Simulation summary

Task: estimate the r²SCAN+SOC result for substitutional As on the Bi site in Zr₆CuBi₂ [P31m] (sublattice concentration 1/6).
Answer: density of states within about 0.4 eV of the Fermi level 0.760 states/eV per atom

Q: What does r2SCAN give for a neutral Ar interstitial in HfPt₄In [P2₁/m] (calculated in a cell of 24 atoms)?
A: The density of states within about 0.4 eV of the Fermi level is 0.299 states/eV per atom.

Q: What does PBEsol give for Y2Ni3InGe4 [P-4m2]?
A: The density of states within about 0.4 eV of the Fermi level is 0.375 states/eV per atom.

Q: What does r2SCAN give for Au₅Ag₆Cu [Immm]?
A: The density of states within about 0.4 eV of the Fermi level is 0.259 states/eV per atom.

Task: estimate the MGGAC result for a neutral vacancy on the Sc sublattice (8-fold site) in Sc₄Pt₃Ga [R3̄m] (calculated in a cell of 32 atoms).
Answer: density of states within about 0.4 eV of the Fermi level 0.579 states/eV per atom

Q: What does r2SCAN give for substitutional S on the P site in trimolybdenum phosphide [C2] (sublattice concentration 1/8)?
A: The density of states within about 0.4 eV of the Fermi level is 0.671 states/eV per atom.

Q: What does r2SCAN give for substitutional Ga on the Mg site (site 2 of 5) in Mg₁₄InSn [P4/mmm] (sublattice concentration 1/28)?
A: The density of states within about 0.4 eV of the Fermi level is 0.379 states/eV per atom.

Q: What does r2SCAN give for a neutral vacancy on the Pt sublattice (next to 4 Au and 8 Pt) in WPt₆Au [P4/mmm] (calculated in a cell of 32 atoms)?
A: The density of states within about 0.4 eV of the Fermi level is 0.681 states/eV per atom.

Task: estimate the BEEF-vdW result for substitutional As on the Ta site in θ-tantalum(III) nitride (sublattice concentration 1/18).
Answer: density of states within about 0.4 eV of the Fermi level 0.108 states/eV per atom

Q: What does r²SCAN+D3(BJ)-ATM give for Ca₃Ti₅SbO₁₂ [Cm] (near configuration)?
A: The density of states within about 0.4 eV of the Fermi level is 0.292 states/eV per atom.

Q: What does r2SCAN give for substitutional Pt on the Pd site (next to 4 Ag, 2 Nb and 6 Pd) in NbPd₅Ag₂ [I4/mmm] (sublattice concentration 1/20)?
A: The density of states within about 0.4 eV of the Fermi level is 0.444 states/eV per atom.

Q: What does PBEsol give for substitutional Ga on the Ge site (next to 2 Ge, 7 Si, 3 Ti and 2 Zr) in ZrTi₃Ge₃Si₅ [P2] (sublattice concentration 1/9)?
A: The density of states within about 0.4 eV of the Fermi level is 0.396 states/eV per atom.